Calculated properties

short-circuited Mo(110)/Pca2_1-Hf0.5Zr0.5O2(001)/Mo(110) heterostructure, film: ordered alloy of 8 cation planes, electrodes: bcc Mo strained to the film, interfaces: abrupt, single domain, P reference: cubic fluorite, added N at top interface: 1/2 per outermost cation, P direction: toward top interface
functional: RPBE on r2SCAN+rVV10 geometries
remark: not checked against measurements
top-contact Schottky barrier for electrons minus that of the stoichiometric contact: 0.21 eV

short-circuited Ru(0001)/Pca2_1-ZrO2(111)/Ru(0001) heterostructure, 6 cation planes thick, hcp Ru strained to fit the film, abrupt single-domain model, polarization counted from cubic fluorite, with 1/2 O removed for each outermost cation at its top interface, polarized toward the top interface
functional: TASK on r2SCAN+rVV10 geometries
remark: not checked against measurements
top-contact Schottky barrier for electrons minus that of the stoichiometric contact: -0.47 eV

a shorted capacitor of polar (Pca21) Hf0.5Zr0.5O2 (111) between Rh(111) electrodes, 6 cation planes thick, ordered alloy, fcc Rh strained to fit the film, abrupt single-domain model, polarization counted from cubic fluorite, with 1/2 O removed and 1/2 N added for each outermost cation at its top interface, polarized toward the top interface
functional: RPBE on r2SCAN+rVV10 geometries
remark: not checked against measurements
top-contact Schottky barrier for electrons minus that of the stoichiometric contact: -0.39 eV

wurtzite Al0.67Sc0.33N(0001) thin-film capacitor with its top and bottom Mo(110) electrodes shorted together, 8 cation planes thick, ordered alloy with zigzag chains of the rarer cation, bcc Mo strained to fit the film, single domain, with Y in place of all the outermost cations at its top interface, polarized toward the top interface
functional: RPBE on r2SCAN+rVV10 geometries
remark: not checked against measurements; an interface reacted
top-contact Schottky barrier for electrons minus that of the stoichiometric contact: 0.26 eV

a shorted capacitor of polar (Pca21) Hf0.5Zr0.5O2 (001) between O-ended RuO2(100) electrodes, 8 cation planes thick, ordered alloy, rutile RuO2 strained to fit the film, abrupt single-domain model, polarization counted from cubic fluorite, with 1 O removed for each outermost cation at its top interface, polarized toward the top interface
functional: r2SCAN+rVV10
remark: not checked against measurements; an electrode reconstructed; sensitive to spin in the reference capacitor; the reference film became distorted at an interface
top-contact Schottky barrier for electrons minus that of the stoichiometric contact: 0.22 eV

short-circuited Pt(001)/BaTiO3(001)/Pt(001) capacitor with a tetragonal P4mm film, 17 cation planes thick, ending in TiO2, fcc Pt strained to fit the film, abrupt single-domain model, with Hf in place of all the outermost cations at its top interface, polarized toward the top interface, reached by spontaneous reversal from the opposite polarity
functional: RPBE on r2SCAN+rVV10 geometries
remark: not checked against measurements; carriers spilled into the film in r2SCAN+rVV10, so barriers and fields reflect a pinned band edge, not the interface in the reference capacitor
shift of the top interface's electron barrier from the stoichiometric interface's (with the stoichiometric capacitor polarized the opposite way): 0.17 eV

a shorted capacitor of wurtzite AlN (0001) between Ru(0001) electrodes, 8 cation planes thick, hcp Ru strained to fit the film, abrupt single-domain model, with 1/3 N added for each outermost cation at its top interface, polarized toward the top interface
functional: PBEsol on r2SCAN+rVV10 geometries
remark: not checked against measurements; sensitive to the k-mesh in the reference capacitor
top-contact Schottky barrier for electrons minus that of the stoichiometric contact: -0.19 eV

polar Pca2_1 Hf0.5Zr0.5O2(001) slab between the Ta faces of two TaN(111) electrodes shorted together, 8 cation planes, ordered alloy model, TaN in the rock-salt structure strained to fit the film, abrupt interfaces with a single polar domain, P counted from cubic fluorite, 1/2 O taken out for each outermost cation at the top interface, polarized toward the top interface
functional: PBEsol on r2SCAN+rVV10 geometries
remark: not checked against measurements; an electrode reconstructed; an electrode reconstructed in the reference capacitor
top-contact Schottky barrier for electrons minus that of the stoichiometric contact: -1.12 eV

a shorted capacitor of polar (Pca21) Hf0.5Zr0.5O2 (111) between Pt(111) electrodes, 6 cation planes thick, ordered alloy, fcc Pt strained to fit the film, abrupt single-domain model, polarization counted from cubic fluorite, with Si in place of all the outermost cations at its top interface, polarized away from the top interface
functional: PBEsol on r2SCAN+rVV10 geometries
remark: not checked against measurements; an electrode reconstructed; rough, as the potential in the film isn't linear; the film became distorted at an interface; an electrode reconstructed in the reference capacitor
top-contact Schottky barrier for electrons minus that of the stoichiometric contact: 1.06 eV